First-principles data

Compound & Symmetry & Case & Functional & Result \\
\hline
orthorhombic Rh-Co-Ni compound RhCo2Ni & Pmm2 & (001) biaxial strain, ε = +1.5% & rMS-RPBEl & near-Fermi-level density of states (DOS, window half-width ≈ 0.2 eV) 0.771 states/eV per atom; mean Fermi speed 3.439 10⁵ m/s; spin polarisation of the electronic states near the Fermi level -39.77 %; maximum local spin moment 1.975 μB \\
orthorhombic Mn-Fe-Co compound MnFe5Co2 & Pmmm & fixed MnFe5Pd2 cell & vdW-DF2 & near-Fermi-level density of states (DOS, window half-width ≈ 0.2 eV) 0.880 states/eV per atom; spin polarisation of the electronic states near the Fermi level -42.67 %; maximum local spin moment 3.252 μB \\
TaZrCN & R-3m & on the lattice of TaNbCN & GGA-PBEsol & near-Fermi-level density of states (DOS, window half-width ≈ 0.2 eV) 0.265 states/eV per atom \\
orthorhombic Mo-Pd-Pt compound Mo4Pd3Pt & Fmm2 & - & GGA-PBEsol & near-Fermi-level density of states (DOS, window half-width ≈ 0.2 eV) 0.824 states/eV per atom \\
rhombohedral Sc-Au-Ag-Al compound Sc4AuAg2Al & R-3m & - & HSE06 & near-Fermi-level density of states (DOS, window half-width ≈ 0.2 eV) 0.555 states/eV per atom; Hill shear modulus 41.16 GPa; isotropic Young's modulus in the Voigt–Reuss–Hill (VRH) scheme 107.3 GPa; C11 158.5 GPa; C12 65.45 GPa; C13 48.07 GPa \\
cubic VCo2Ge (vanadium cobalt germanide) & Fm-3m & - & LDA & near-Fermi-level density of states (DOS, window half-width ≈ 0.2 eV) 1.385 states/eV per atom; mean Fermi speed 1.640 10⁵ m/s; spin polarisation of the electronic states near the Fermi level -17.58 %; maximum local spin moment 0.732 μB \\
hexagonal RbKHgSb (rubidium potassium mercury antimonide) & P6_3mc & - & WC & near-Fermi-level density of states (DOS, window half-width ≈ 0.2 eV) 0.490 states/eV per atom \\
tetragonal V-Pd-Pt compound V3Pd2Pt & P4/mmm & +2.4% axial strain in the [110] direction & HSE06 & near-Fermi-level density of states (DOS, window half-width ≈ 0.2 eV) 0.540 states/eV per atom; ΔE vs. the undeformed cell 3.826 meV/atom; longitudinal stress in uniaxial tension (+) or compression (−) 3.829 GPa \\
CuGa2AlO5 & P3m1 & - & rev-vdW-DF2 & near-Fermi-level density of states (DOS, window half-width ≈ 0.2 eV) 0.432 states/eV per atom \\
Fe2PtAu3Ir2 & Pmmm & - & GGA-PBEsol & near-Fermi-level density of states (DOS, window half-width ≈ 0.2 eV) 1.015 states/eV per atom; spin polarisation of the electronic states near the Fermi level -49.14 %; maximum local spin moment 3.150 μB; magnetocrystalline anisotropy energy (positive for an easy axis) 1.129 meV/atom; K_MCA (> 0 for an easy axis) 12.20 MJ/m³; M_orb for the most magnetic atomic species 0.078 μB \\
PdAu6Ga & I4/mmm & - & LDA (VWN) & near-Fermi-level density of states (DOS, window half-width ≈ 0.2 eV) 0.309 states/eV per atom \\
trigonal CaScMn2Ge2 (calcium scandium manganese germanide) & P-3m1 & - & r²SCAN & near-Fermi-level density of states (DOS, window half-width ≈ 0.2 eV) 0.558 states/eV per atom; spin polarisation of the electronic states near the Fermi level -49.73 %; maximum local spin moment 3.751 μB \\